DFT results

Mn$_3$V$_6$Ti$_2$Zr [Immm, #71] was studied in GGA-PBEsol, where its volume equals 13.3 Å³ per atom.

rhombohedral bismuth selenide was studied in rVV10, where its lattice constant a equals 4.231 Å and its lattice constant c equals 29.13 Å. Experiment gives it a = 4.138, c = 28.64 Å (tetradymite type, hexagonal axes).

BaAu2GaGe [I-4m2] was studied in SevenNet-0 (machine-learned potential), where its energy of formation equals -0.57 eV per atom.

Within MACE-MPA-0 (machine-learned potential), MnCrVGe [F$\bar{4}$3m, #216] is found to have a shear modulus (Hill average) of 71.74 GPa, a Young's modulus (Hill average) of 189.1 GPa, an elastic constant C11 of 256.5 GPa, an elastic constant C12 of 131.0 GPa, an elastic constant C44 of 78.42 GPa and a Poisson's ratio (Hill average) of 0.318.

The (001) surface of FeLuO$_3$ orthoferrite (10.1 Å film) was studied in GGA-PBEsol, where its net moment equals 0.60 μB per atom.

Mg5Rh2Pt [Pbam] was studied in r²SCAN, where its lattice constant a equals 5.503 Å, its lattice constant b equals 10.78 Å and its lattice constant c equals 4.371 Å.

Within PET-OMAD-S (machine-learned potential), Sb-site Te (site 3 of 7) in Al$_3$Ga$_2$In$_2$Sb$_7$ [P1, #1] (1 in 14) is found to have a substitution energy of -0.31 eV.

Within r²SCAN, Pd$_3$Co$_3$Fe$_2$ [P$\bar{1}$, #2] (remark: doubtful: it relaxed to a cell whose proportions differ from the given one's by over 8%) is found to have a volume of 13.0 Å³ per atom.

Within r²SCAN+SOC, Zr$_3$Hf$_3$C$_2$P$_2$ [Cm, #8] (remark: doubtful: it includes the strain energy of another functional's geometry) is found to have an energy of formation of -1.18 eV per atom.

A neutral Nb vacancy in NbVMo2 [Fm-3m] (32-atom cell) was studied in r²SCAN, where its mean outward shift of the defect site's first shell of neighbours equals -0.104 Å and its largest shift of a host atom equals 0.104 Å.

Within r²SCAN0, Ge-site W in GeS$_2$ (germanium disulfide) [I$\bar{4}$2d, #122] (1 in 10) (remark: doubtful) is found to have a theoretical widest gap near the Fermi level of 2.268 eV. Experiment gives undoped GeS2 (amorphous) an optical gap of 3.15 eV.

The (11$\bar{2}$0) surface of Cd$_2$MgSe$_3$ [P$\bar{3}$m1, #164] (7.9 Å film) was studied in HSE, where its ionization potential equals 5.60 eV.

CoIn6 [P4/mmm] was studied in r²SCAN+SOC, where its density of states within about 0.4 eV of the Fermi level equals 0.573 states/eV per atom.

The (10$\bar{1}$0) surface of Ti$_5$Zr [P$\bar{6}$2m, #189] (17.7 Å film) was studied in BEEF-vdW, where its density of states within about 0.2 eV of the Fermi level equals 1.365 states/eV per atom.

A neutral Tl vacancy (14-fold site) in Tl3FeCl5 [Fmmm] (36-atom cell) was studied in LDA, where its theoretical widest gap near the Fermi level equals 1.070 eV and its theoretical gap between filled and empty levels equals 0.000 eV.

Within r²SCAN, Au$_4$Co$_{16}$TiSc$_3$ [P$\bar{4}$3m, #215] (remark: doubtful) is found to have a theoretical band gap of 0.00 eV.

Within LDA, a neutral B vacancy (site 1 of 3) in BaYB12 [P4/mmm] (28-atom cell) is found to have a density of states within about 0.4 eV of the Fermi level of 0.182 states/eV per atom.

Within HSEsol, the (110) surface of GaReSi [P4/nmm, #129] (11.2 Å film) is found to have a work function of 4.35 eV.

Within PBEsol+DMFT, the (100) surface of Nb2Fe [I4/mcm] (9.0 Å film) is found to have a largest lasting moment of a d shell in the paramagnet of 0.630 μB, a largest instantaneous moment of a d shell of 1.932 μB and a mass enhancement of the quasiparticles of 1.451.

Sn$_2$VTi$_2$S$_{10}$ [C2/m, #12] was studied in rVV10, where its net moment equals 0.07 μB per atom.

Within GGA-PBEsol, Zn$_3$La$_2$Ca [P4/mmm, #123] is found to have a density of states within about 0.4 eV of the Fermi level of 0.825 states/eV per atom.

O-site Se in Zr$_3$HfO [R$\bar{3}$m, #166] (1 in 7) was studied in r²SCAN, where its lattice constant a equals 6.504 Å, its lattice constant c equals 7.969 Å, its mean distance from the doped site to its 6 nearest neighbours equals 2.545 Å and its change in volume per atom equals 4.282 %.

Au4In3Sb [Cm] was studied in RPA@r²SCAN (remark: doubtful: it includes the strain energy of another functional's geometry), where its energy of formation equals -0.16 eV per atom.

Within PET-OMat-S (machine-learned potential), LaPt2Zn4 [P42/mnm] (remark: without LO-TO splitting) is found to have a top optical phonon of 191 cm⁻¹.